Cd6S5Se (R3m), at 0.5 GPa
functional: DFT (PBEsol)
hole mass (harmonic mean over directions): 0.322 m_e

C₇H₈Te (P2₁, no. 4), lattice parameters set to C₇H₈Se values
functional: r2SCAN+D3(BJ)
hole mass (harmonic mean over directions): 2.049 m_e

Cs4Ag2PAs (Amm2), +0.8% biaxial strain in the (100) plane
functional: r2SCAN meta-GGA
hole mass (harmonic mean over directions): 1.225 m_e
energy relative to the unstrained cell: 0.415 meV/atom
mean in-plane stress, positive in tension: 0.259 GPa

BaHfSb2O8 (C2/m)
functional: HSE06 hybrid DFT
remark: doubtful
hole mass (harmonic mean over directions): 3.754 m_e

Ba2GeS3 (C2/c)
functional: DFT-LDA
remark: doubtful
hole mass (harmonic mean over directions): 1.288 m_e

In2Al5P3As4 (R3m), at 2 GPa
functional: r2SCAN meta-GGA
hole mass (harmonic mean over directions): 0.292 m_e

Au₂PRbSe₄ (I222, no. 23), under biaxial strain of +1.5% in the (001) plane
functional: r2SCAN meta-GGA
hole mass (harmonic mean over directions): 0.671 m_e
energy relative to the unstrained cell: 1.896 meV/atom
mean in-plane stress, positive in tension: 0.678 GPa

Mo₂O₈PbTl₂ (R-3m, no. 166)
functional: revTPSS
remark: doubtful
hole mass (harmonic mean over directions): 1.275 m_e